Simulation summary

crystal; space group; case; method; result
La2Pd2Bi; P4/mbm, tetragonal; V_La[0] center, 30-atom supercell; r2SCAN; average DOS within approximately ±0.4 eV of the Fermi level 0.570 states/eV per atom
MoSi2O6; C2/c, monoclinic; Si_Mo[0] center, 36-atom supercell; r2SCAN; average DOS within approximately ±0.4 eV of the Fermi level 0.184 states/eV per atom
Sr3CaAg4; P4/mmm, tetragonal; V_Sr[0] center (site 1 of 3), 32-atom supercell; PBEsol; average DOS within approximately ±0.4 eV of the Fermi level 0.679 states/eV per atom
Pt2Cu3; C2/m, monoclinic; B_i[0] center, 30-atom supercell; r2SCAN; average DOS within approximately ±0.4 eV of the Fermi level 0.492 states/eV per atom
TiTa6W5; Immm; -; PBEsol; "average DOS within approximately ±0.4 eV of the Fermi level 0.885 states/eV per atom; Voigt–Reuss–Hill shear modulus 84.36 GPa; VRH Young's modulus 226.8 GPa; Poisson's ratio νH in the Hill approximation 0.344; speed of sound (longitudinal, polycrystalline) 4.550 km/s; vt (polycrystal) 2.220 km/s"
Fe5Co7; P3m1, trigonal; -; MS1; "average DOS within approximately ±0.4 eV of the Fermi level 0.892 states/eV per atom; spin polarisation in the vicinity of the Fermi level -38.96 %; highest spin magnetic moment among all atomic sites 2.497 Bohr magnetons"
Ta3WSe8; Cm; -; rMGGAC; average DOS within approximately ±0.4 eV of the Fermi level 0.407 states/eV per atom
Mg2Ir5B2As; P4/mbm, tetragonal; -; r²SCAN+SOC; average DOS within approximately ±0.4 eV of the Fermi level 0.242 states/eV per atom
YbMgSi; Pnma, orthorhombic; Cd_Mg center, 1 in every 8 substituted; r²SCAN+rVV10; average DOS within approximately ±0.4 eV of the Fermi level 4.732 states/eV per atom
TiPo; P6_3/mmc, hexagonal; -; PBEsol+SOC; average DOS within approximately ±0.4 eV of the Fermi level 0.868 states/eV per atom
Ti2ZnN; P63/mmc; -; HISS; average DOS within approximately ±0.4 eV of the Fermi level 0.341 states/eV per atom
BaTaRuAs2; I-4m2; Sn substituting for As, 1 in 10; r²SCAN+SOC; average DOS within approximately ±0.4 eV of the Fermi level 0.465 states/eV per atom